Computed values

formula  space group  functional  remark  result
orthorhombic TiOF$_2$ (titanium oxyfluoride)  C222$_1$, orthorhombic  r2SCAN+rVV10 and r2SCAN  signs depend on the cell's orientation  piezoelectric stress coefficient e$_{14}$ 0.20 C/m²; piezoelectric stress coefficient e$_{25}$ 0.64 C/m²; piezoelectric stress coefficient e$_{36}$ -0.52 C/m²
ZnBeTe2  R3m  r2SCAN+rVV10 and r2SCAN  signs depend on the cell's orientation  piezoelectric stress coefficient e$_{15}$ 0.09 C/m²; piezoelectric stress coefficient e$_{22}$ 0.12 C/m²; piezoelectric stress coefficient e$_{31}$ 0.04 C/m²; piezoelectric stress coefficient e$_{33}$ -0.11 C/m²
monoclinic Ta$_2$O$_5$ (tantalum pentoxide)  Cm, monoclinic  DFT-r2SCAN  signs depend on the cell's orientation  piezoelectric stress coefficient e$_{11}$ -0.78 C/m²; piezoelectric stress coefficient e$_{12}$ 0.38 C/m²; piezoelectric stress coefficient e$_{13}$ 0.92 C/m²; piezoelectric stress coefficient e$_{15}$ 0.09 C/m²; piezoelectric stress coefficient e$_{24}$ -0.12 C/m²; piezoelectric stress coefficient e$_{26}$ 0.33 C/m²
SrMgNiH4  P213  DFT-r2SCAN  signs depend on the cell's orientation  piezoelectric stress coefficient e$_{14}$ -0.19 C/m²
BaLuFe4O7  P21  r2SCAN+U and HSE06  signs depend on the cell's orientation  piezoelectric stress coefficient e$_{34}$ 0.71 C/m²; piezoelectric stress coefficient e$_{36}$ 0.44 C/m²
orthorhombic C$_2$H$_6$N$_4$O$_4$PRb  Fdd2, orthorhombic  r2SCAN+rVV10 and r2SCAN  signs depend on the cell's orientation  piezoelectric stress coefficient e$_{15}$ -0.08 C/m²; piezoelectric stress coefficient e$_{24}$ -0.06 C/m²; piezoelectric stress coefficient e$_{31}$ -0.01 C/m²; piezoelectric stress coefficient e$_{32}$ -0.08 C/m²; piezoelectric stress coefficient e$_{33}$ -0.11 C/m²
tetragonal Sm$_3$Si$_6$N$_{11}$  P4bm, tetragonal  DFT-r2SCAN  signs depend on the cell's orientation  piezoelectric stress coefficient e$_{15}$ -0.62 C/m²; piezoelectric stress coefficient e$_{31}$ -0.42 C/m²; piezoelectric stress coefficient e$_{33}$ -1.49 C/m²
MgZnTe2  Cm  r2SCAN+rVV10 and r2SCAN  signs depend on the cell's orientation  piezoelectric stress coefficient e$_{31}$ -0.07 C/m²; piezoelectric stress coefficient e$_{32}$ 0.03 C/m²; piezoelectric stress coefficient e$_{33}$ 0.06 C/m²; piezoelectric stress coefficient e$_{35}$ 0.00 C/m²
CuAu-I ordered InGaAs2  P-4m2  r2SCAN+rVV10 and r2SCAN  signs depend on the cell's orientation  piezoelectric stress coefficient e$_{15}$ 0.14 C/m²; piezoelectric stress coefficient e$_{31}$ 0.18 C/m²
tetragonal CuGaSiSe$_4$  I$\bar{4}$, tetragonal  DFT-r2SCAN  signs depend on the cell's orientation  piezoelectric stress coefficient e$_{14}$ 0.02 C/m²; piezoelectric stress coefficient e$_{15}$ 0.02 C/m²; piezoelectric stress coefficient e$_{31}$ 0.06 C/m²; piezoelectric stress coefficient e$_{36}$ 0.10 C/m²
CaH4C4O6  C2221  DFT-r2SCAN  signs depend on the cell's orientation  piezoelectric stress coefficient e$_{14}$ 0.03 C/m²; piezoelectric stress coefficient e$_{25}$ 0.12 C/m²; piezoelectric stress coefficient e$_{36}$ -0.11 C/m²
hexagonal LaMgAl$_{11}$O$_{19}$ (lanthanum magnesium hexaaluminate)  P6$_3$mc, hexagonal  DFT-r2SCAN  signs depend on the cell's orientation  piezoelectric stress coefficient e$_{15}$ 0.09 C/m²; piezoelectric stress coefficient e$_{31}$ 0.05 C/m²; piezoelectric stress coefficient e$_{33}$ -0.69 C/m²
orthorhombic Li$_2$SnTeO$_6$  Pnn2, orthorhombic  DFT-r2SCAN  signs depend on the cell's orientation  piezoelectric stress coefficient e$_{15}$ 0.05 C/m²; piezoelectric stress coefficient e$_{24}$ 0.54 C/m²; piezoelectric stress coefficient e$_{31}$ -0.08 C/m²; piezoelectric stress coefficient e$_{32}$ 0.43 C/m²; piezoelectric stress coefficient e$_{33}$ -0.17 C/m²
hexagonal Ba$_3$(BO$_3$)(PO$_4$)  P6$_3$mc, hexagonal  DFT-r2SCAN  signs depend on the cell's orientation  piezoelectric stress coefficient e$_{15}$ 0.00 C/m²; piezoelectric stress coefficient e$_{31}$ -0.25 C/m²; piezoelectric stress coefficient e$_{33}$ -0.43 C/m²
monoclinic Fe$_5$Si$_3$O$_{12}$  Cc, monoclinic  r2SCAN+U and HSE06  signs depend on the cell's orientation  piezoelectric stress coefficient e$_{31}$ -0.03 C/m²; piezoelectric stress coefficient e$_{32}$ 0.07 C/m²; piezoelectric stress coefficient e$_{33}$ -0.03 C/m²; piezoelectric stress coefficient e$_{35}$ 0.05 C/m²
tetragonal AgCu$_2$TaSe$_4$  P$\bar{4}$2m, tetragonal  r2SCAN+rVV10 and r2SCAN  signs depend on the cell's orientation  piezoelectric stress coefficient e$_{14}$ -0.06 C/m²; piezoelectric stress coefficient e$_{36}$ -0.10 C/m²
CuIn3Se5  P1  r2SCAN+rVV10 and r2SCAN  signs depend on the cell's orientation  piezoelectric stress coefficient e$_{31}$ 0.09 C/m²; piezoelectric stress coefficient e$_{32}$ 0.07 C/m²; piezoelectric stress coefficient e$_{33}$ -0.02 C/m²; piezoelectric stress coefficient e$_{34}$ 0.06 C/m²; piezoelectric stress coefficient e$_{35}$ -0.11 C/m²; piezoelectric stress coefficient e$_{36}$ 0.19 C/m²
tetragonal DyCrO$_4$ (dysprosium chromate)  I4$_1$22, tetragonal  r2SCAN+U and HSE06  signs depend on the cell's orientation  piezoelectric stress coefficient e$_{14}$ -0.14 C/m²
cubic SrCaAuSb  F$\bar{4}$3m, cubic  r2SCAN+rVV10 and r2SCAN  signs depend on the cell's orientation  piezoelectric stress coefficient e$_{14}$ -0.04 C/m²
α-Li$_2$MnSnS$_4$  -  r2SCAN and HSE06  signs depend on the cell's orientation  piezoelectric stress coefficient e$_{15}$ 0.13 C/m²; piezoelectric stress coefficient e$_{24}$ 0.12 C/m²; piezoelectric stress coefficient e$_{31}$ 0.17 C/m²; piezoelectric stress coefficient e$_{32}$ 0.17 C/m²; piezoelectric stress coefficient e$_{33}$ -0.32 C/m²
Ba4SrMn2O9  P321  r2SCAN+U and HSE06  signs depend on the cell's orientation  piezoelectric stress coefficient e$_{11}$ 0.15 C/m²; piezoelectric stress coefficient e$_{14}$ 0.01 C/m²
orthorhombic ZnBe$_2$S$_3$  Fdd2, orthorhombic  DFT-r2SCAN  signs depend on the cell's orientation  piezoelectric stress coefficient e$_{15}$ 0.10 C/m²; piezoelectric stress coefficient e$_{24}$ -0.07 C/m²; piezoelectric stress coefficient e$_{31}$ 0.09 C/m²; piezoelectric stress coefficient e$_{32}$ -0.09 C/m²; piezoelectric stress coefficient e$_{33}$ 0.01 C/m²
rhombohedral Ni$_2$ScSbO$_6$  R3, rhombohedral  PBEsol+U  signs depend on the cell's orientation  piezoelectric stress coefficient e$_{11}$ -0.15 C/m²; piezoelectric stress coefficient e$_{14}$ 0.00 C/m²; piezoelectric stress coefficient e$_{15}$ 0.39 C/m²; piezoelectric stress coefficient e$_{22}$ 0.22 C/m²; piezoelectric stress coefficient e$_{31}$ 0.00 C/m²; piezoelectric stress coefficient e$_{33}$ -0.21 C/m²
triclinic ZnInAlTe$_3$Se  P1, triclinic  r2SCAN+rVV10 and r2SCAN  signs depend on the cell's orientation  piezoelectric stress coefficient e$_{21}$ 0.00 C/m²; piezoelectric stress coefficient e$_{22}$ -0.03 C/m²; piezoelectric stress coefficient e$_{23}$ -0.01 C/m²; piezoelectric stress coefficient e$_{24}$ 0.01 C/m²; piezoelectric stress coefficient e$_{25}$ -0.11 C/m²; piezoelectric stress coefficient e$_{26}$ -0.01 C/m²
triclinic Lu$_5$Y$_{11}$O$_{24}$  P1, triclinic  DFT-r2SCAN  signs depend on the cell's orientation  piezoelectric stress coefficient e$_{31}$ -0.01 C/m²; piezoelectric stress coefficient e$_{32}$ 0.00 C/m²; piezoelectric stress coefficient e$_{33}$ 0.00 C/m²; piezoelectric stress coefficient e$_{34}$ -0.01 C/m²; piezoelectric stress coefficient e$_{35}$ 0.00 C/m²; piezoelectric stress coefficient e$_{36}$ 0.00 C/m²
orthorhombic InSb(P$_2$O$_7$)$_2$  Pna2$_1$, orthorhombic  DFT-r2SCAN  signs depend on the cell's orientation  piezoelectric stress coefficient e$_{15}$ -0.01 C/m²; piezoelectric stress coefficient e$_{24}$ 0.01 C/m²; piezoelectric stress coefficient e$_{31}$ 0.01 C/m²; piezoelectric stress coefficient e$_{32}$ 0.06 C/m²; piezoelectric stress coefficient e$_{33}$ 0.08 C/m²
rhombohedral Ta$_3$W(PO$_4$)$_6$  R3, rhombohedral  r2SCAN+U and HSE06  signs depend on the cell's orientation  piezoelectric stress coefficient e$_{11}$ 0.00 C/m²; piezoelectric stress coefficient e$_{14}$ 0.06 C/m²; piezoelectric stress coefficient e$_{15}$ -0.06 C/m²; piezoelectric stress coefficient e$_{22}$ -0.08 C/m²; piezoelectric stress coefficient e$_{31}$ -0.11 C/m²; piezoelectric stress coefficient e$_{33}$ -0.01 C/m²
monoclinic AgScV$_2$O$_7$  C2, monoclinic  DFT-r2SCAN  signs depend on the cell's orientation  piezoelectric stress coefficient e$_{34}$ 0.13 C/m²; piezoelectric stress coefficient e$_{36}$ -0.11 C/m²
Mg2MnTaO6  P1  r2SCAN+U and HSE06  signs depend on the cell's orientation  piezoelectric stress coefficient e$_{31}$ 0.26 C/m²; piezoelectric stress coefficient e$_{32}$ 0.44 C/m²; piezoelectric stress coefficient e$_{33}$ -0.83 C/m²; piezoelectric stress coefficient e$_{34}$ -0.62 C/m²; piezoelectric stress coefficient e$_{35}$ 0.07 C/m²; piezoelectric stress coefficient e$_{36}$ 0.08 C/m²
tetragonal K$_3$V(O$_2$)$_4$ (potassium tetraperoxovanadate)  I$\bar{4}$2m, tetragonal  DFT-r2SCAN  signs depend on the cell's orientation  piezoelectric stress coefficient e$_{14}$ -0.11 C/m²; piezoelectric stress coefficient e$_{36}$ -0.49 C/m²
tetragonal Cd$_2$SnSiP$_4$  I$\bar{4}$, tetragonal  DFT-r2SCAN  signs depend on the cell's orientation  piezoelectric stress coefficient e$_{14}$ 0.16 C/m²; piezoelectric stress coefficient e$_{15}$ 0.00 C/m²; piezoelectric stress coefficient e$_{31}$ -0.03 C/m²; piezoelectric stress coefficient e$_{36}$ 0.00 C/m²
trigonal BaGe$_4$O$_9$ (barium tetragermanate)  P321, trigonal  DFT-r2SCAN  signs depend on the cell's orientation  piezoelectric stress coefficient e$_{11}$ -0.11 C/m²; piezoelectric stress coefficient e$_{14}$ 0.04 C/m²